Computed values

surface reaction MoF2_ads → MoF_ads + F_ads on Mo(110) with 3.6 × 10¹⁴ cm⁻² of preadsorbed F, 1.12 nm² cell; optB88-vdW//rev-vdW-DF2 (remark: the same calculation in rev-vdW-DF2 missed its lab check on clean surfaces' barriers); barrier height from the adsorbed reactant to the transition state: 0.96 eV; Ea of the reverse step, with the products adsorbed apart as the reference: 0.73 eV; change in transition-state energy from the clean surface, with both energies relative to the gas: -0.02 eV
the reaction CH3CH(CH3)CH(CH3)CH3* → CH3CH(CH3)C(CH3)CH3* + H* on Ru(0001); optB88-vdW//rev-vdW-DF2 (remark: the same calculation in rev-vdW-DF2 missed its lab check); barrier height from the adsorbed reactant to the transition state: 0.98 eV; ETS relative to the gas-phase reactant: 0.17 eV